Crystal & Space group & System & Method & Result & expt. \\
\hline
calcium beryllium oxide (CaBe$_{3}$O$_{4}$) & Ama2 & - & r²SCAN & density 2.83 g/cm³; decomposition energy (negative if stable) 65 meV per atom; cohesive energy per atom 6.08 eV/atom & - \\
zirconium arsenide (ZrAs) & Cmcm & - & GGA-PBE & density 7.00 g/cm³; decomposition energy (negative if stable) 223 meV per atom; cohesive energy per atom 5.53 eV/atom; density of states at the Fermi energy 0.85 per eV per atom & - \\
NaFeSiF$_{7}$ & C2/m & - & r²SCAN & density 2.98 g/cm³; cohesive energy per atom 4.64 eV/atom & - \\
Ruddlesden–Popper K$_{2}$La$_{2}$Ti$_{3}$O$_{10}$ & - & - & r²SCAN & density 4.89 g/cm³; decomposition energy (negative if stable) -5 meV per atom; cohesive energy per atom 6.38 eV/atom & - \\
Ta4RuC3 & P-6m2 & - & r²SCAN & density 14.23 g/cm³; cohesive energy per atom 8.17 eV/atom; density of states at the Fermi energy 0.397 per eV per atom & - \\
rubidium manganese chromium chloride (RbMnCrCl$_{6}$) & R3 & - & GGA-PBE & density 2.89 g/cm³; decomposition energy (negative if stable) 105 meV per atom; cohesive energy per atom 3.19 eV/atom & - \\
Aurivillius phase Bi$_{2}$CoO$_{2}$F$_{4}$ & I4/mmm & - & r2SCAN+U+rVV10 & density 8.27 g/cm³; decomposition energy (negative if stable) 31 meV per atom & - \\
Sr4MnSnO8 & P4/mmm & - & r2SCAN+U & density 5.57 g/cm³; decomposition energy (negative if stable) 30 meV per atom & - \\
NaCoPO4 & Pnma & - & r2SCAN+U & density 3.90 g/cm³; decomposition energy (negative if stable) -21 meV per atom & - \\
Cs2AuSn & I-42m & - & r²SCAN & density 4.62 g/cm³; decomposition energy (negative if stable) 53 meV per atom; cohesive energy per atom 2.35 eV/atom & - \\
Tl$_{4}$TeO$_{5}$ & P2$_{1}$ & - & r2SCAN+rVV10 & density 9.17 g/cm³; decomposition energy (negative if stable) 38 meV per atom; cohesive energy per atom 3.57 eV/atom & - \\
LiCoP$_{3}$O$_{9}$ & P1 & - & r2SCAN+U & density 3.24 g/cm³; decomposition energy (negative if stable) 6 meV per atom & - \\
Mn$_{2}$IrBe$_{3}$ intermetallic & P6$_{3}$/mmc & - & r²SCAN & density 8.12 g/cm³; decomposition energy (negative if stable) 69 meV per atom; cohesive energy per atom 4.54 eV/atom; density of states at the Fermi energy 0.34 per eV per atom & - \\
potassium barium vanadium sulfide (KBaVS$_{4}$) & P2$_{1}$/m & - & GGA-PBE & density 2.84 g/cm³; cohesive energy per atom 4.32 eV/atom & - \\
AgMnF5 & P-1 & - & r2SCAN+U+rVV10 & density 4.63 g/cm³; decomposition energy (negative if stable) 5 meV per atom; density of states at the Fermi energy 0.27 per eV per atom & - \\
4H-CdBr$_{2}$ & - & - & r2SCAN+D4 & density 5.14 g/cm³; decomposition energy (negative if stable) -110 meV per atom & CdBr2 (C19, R-3m): density = 5.192 g/cm³ \\
bismuth manganese iron oxide (Bi$_{5}$Mn$_{3}$Fe$_{3}$O$_{18}$) & P1 & - & r2SCAN+U & density 7.97 g/cm³; decomposition energy (negative if stable) 75 meV per atom & - \\
La$_{4}$Si$_{2}$Bi & Cc & - & r²SCAN & density 6.30 g/cm³; decomposition energy (negative if stable) 18 meV per atom; cohesive energy per atom 4.78 eV/atom; density of states at the Fermi energy 0.83 per eV per atom & - \\
manganese iron chloride (Mn$_{2}$FeCl$_{6}$) & P2$_{1}$2$_{1}$2 & - & r2SCAN+U+rVV10 & density 3.24 g/cm³; decomposition energy (negative if stable) 12 meV per atom & - \\
Pr$_{2}$BeSi$_{2}$B$_{3}$ & Cmmm & - & GGA-PBE & density 5.08 g/cm³; decomposition energy (negative if stable) -32 meV per atom; density of states at the Fermi energy 0.20 per eV per atom & - \\
La6MgInC2 & Pmc21 & - & r2SCAN+rVV10 & density 5.71 g/cm³; cohesive energy per atom 4.82 eV/atom; density of states at the Fermi energy 0.73 per eV per atom & - \\
LiNbB$_{3}$H & Cm & non-spin-polarized & r²SCAN & density 4.08 g/cm³; cohesive energy per atom 5.26 eV/atom; density of states at the Fermi energy 0.24 per eV per atom & - \\
lanthanum magnesium technetium oxide (La$_{2}$MgTcO$_{6}$) & P2$_{1}$/c & - & r²SCAN & density 6.58 g/cm³; decomposition energy (negative if stable) 37 meV per atom; cohesive energy per atom 6.31 eV/atom & - \\
cesium sodium cadmium telluride (CsNaCdTe$_{2}$) & I$\bar{4}$m2 & - & r²SCAN & density 4.71 g/cm³; decomposition energy (negative if stable) -7 meV per atom; cohesive energy per atom 2.49 eV/atom & - \\
Bi$_{2}$Po$_{2}$Te & R$\bar{3}$m & - & r2SCAN+D4 & density 8.76 g/cm³; decomposition energy (negative if stable) -15 meV per atom & - \\
HfHg intermetallic & I4$_{1}$/amd & - & r²SCAN & density 14.90 g/cm³; decomposition energy (negative if stable) 146 meV per atom; cohesive energy per atom 3.39 eV/atom; density of states at the Fermi energy 1.00 per eV per atom & - \\
iron fluoride (FeF$_{4}$) & P$\bar{1}$ & - & GGA-PBE & density 3.06 g/cm³; decomposition energy (negative if stable) 20 meV per atom; cohesive energy per atom 3.82 eV/atom & - \\
Ti$_{2}$PBr$_{2}$ & R$\bar{3}$m & - & r2SCAN+D3 & density 4.63 g/cm³; decomposition energy (negative if stable) 19 meV per atom; density of states at the Fermi energy 0.22 per eV per atom & - \\
UMo4Ir15 & R-3m & - & r²SCAN & density 19.69 g/cm³; decomposition energy (negative if stable) 36 meV per atom; cohesive energy per atom 7.13 eV/atom; density of states at the Fermi energy 0.70 per eV per atom & - \\
titanium oxide (Ti$_{3}$O$_{4}$) & I4/mmm & - & r²SCAN & density 4.97 g/cm³; decomposition energy (negative if stable) 40 meV per atom; cohesive energy per atom 6.65 eV/atom; density of states at the Fermi energy 0.30 per eV per atom & - \\
strontium palladium antimonide (Sr$_{2}$PdSb) & Fm$\bar{3}$m & - & r²SCAN & density 5.76 g/cm³; decomposition energy (negative if stable) 202 meV per atom; cohesive energy per atom 3.38 eV/atom; density of states at the Fermi energy 0.29 per eV per atom & - \\
Hg & P6$_{3}$/mmc & - & r²SCAN & density 11.87 g/cm³; decomposition energy (negative if stable) -3 meV per atom; cohesive energy per atom 0.47 eV/atom; density of states at the Fermi energy 0.041 per eV per atom & Hg (solid, R-3m): density = 14.193 g/cm³ (234.35 K), cohesive energy = 68 kJ/mol \\